Computed values

Crystal	Symmetry	Case	Functional	Remark	Result
wurtzite ZnO	P63mc	Ag on Zn's site, charge -1, no free-carrier scattering, 1e20 defects/cm³	r2SCAN + T-matrix and Boltzmann transport	this method missed its lab check on dopants that give free carriers; the longest shear waves are probably too slow; rough, as an atom is too loosely held to be harmonic	mean phonon-defect scattering rate from the mass change alone (0.5 THz) 0.0054 ns⁻¹; mean phonon-defect scattering rate from the mass change alone (1 THz) 0.089 ns⁻¹
gallium arsenide GaAs	-	Nb substitutional on Ga, net charge +1, 1 unpaired e⁻, 1E20 defects/cc, free-carrier scattering omitted	HSE06 (partly with r2SCAN force constants) + T-matrix and Boltzmann transport	the same calculation in r2SCAN missed its lab check on dopants that give free carriers; leaves out scattering by the defect's spin or reorientation; from a small supercell, whose images affect the defect strongly	mean phonon-defect scattering rate from the mass change alone (0.5 THz) 0.0012 ns⁻¹; mean phonon-defect scattering rate from the mass change alone (1 THz) 0.024 ns⁻¹; mean phonon-defect scattering rate from the mass change alone (1.5 THz) 0.22 ns⁻¹; mean phonon-defect scattering rate from the mass change alone (2 THz) 2.1 ns⁻¹; mean phonon-defect scattering rate from the mass change alone (3 THz) 3.5 ns⁻¹; mean phonon-defect scattering rate from the mass change alone (4 THz) 0.58 ns⁻¹
beta-Si3N4	P63/m	H on N's site, 2c (on the threefold axis) N site, charge -2, H relaxed off the site, like an interstitial beside a vacancy, no free-carrier scattering, 1e20 defects/cm³	PBEsol (partly with r2SCAN force constants) + T-matrix and Boltzmann transport	the same calculation in r2SCAN missed its lab check on dopants that give free carriers; this method makes the pure crystal's conductivity far too high; rough, as an atom is too loosely held to be harmonic	mean phonon-defect scattering rate from the mass change alone (2 THz) 0.031 ns⁻¹; mean phonon-defect scattering rate from the mass change alone (3 THz) 0.19 ns⁻¹; mean phonon-defect scattering rate from the mass change alone (4 THz) 0.36 ns⁻¹; mean phonon-defect scattering rate from the mass change alone (6 THz) 2.2 ns⁻¹; mean phonon-defect scattering rate from the mass change alone (8 THz) 11 ns⁻¹; mean phonon-defect scattering rate from the mass change alone (12 THz) 25 ns⁻¹
zinc indium gallium oxide ZnInGaO4	R3m	Nb substitutional on Zn, ordered model, q = +3, n_def = 1×10²⁰ cm⁻³, without phonon-carrier scattering	HSE06 (partly with r2SCAN force constants) + T-matrix and Boltzmann transport	the same calculation in r2SCAN missed its lab check on dopants that give free carriers; the real, disordered material conducts heat much less well	mean phonon-defect scattering rate from the mass change alone (1.5 THz) 0.11 ns⁻¹
beta-Ga2O3	C2/m	K on Ga's site, octahedral Ga site, charge -2, no free-carrier scattering, 1e20 defects/cm³	HSE06 (partly with r2SCAN force constants) + T-matrix and Boltzmann transport	the same calculation in r2SCAN missed its lab check on dopants that give free carriers; the longest shear waves are probably too slow	mean phonon-defect scattering rate from the mass change alone (1 THz) 0.015 ns⁻¹
wurtzite AlN	P63mc	Co on Al's site, charge +1, 5 unpaired electrons, no free-carrier scattering, 1e20 defects/cm³	HSE06 (partly with r2SCAN force constants) + T-matrix and Boltzmann transport	the same calculation in r2SCAN missed its lab check on dopants that give free carriers; leaves out scattering by the defect's spin or reorientation	mean phonon-defect scattering rate from the mass change alone (2 THz) 0.18 ns⁻¹; mean phonon-defect scattering rate from the mass change alone (3 THz) 1.1 ns⁻¹; mean phonon-defect scattering rate from the mass change alone (4 THz) 4.9 ns⁻¹; mean phonon-defect scattering rate from the mass change alone (6 THz) 74 ns⁻¹; mean phonon-defect scattering rate from the mass change alone (8 THz) 54 ns⁻¹; mean phonon-defect scattering rate from the mass change alone (12 THz) 45 ns⁻¹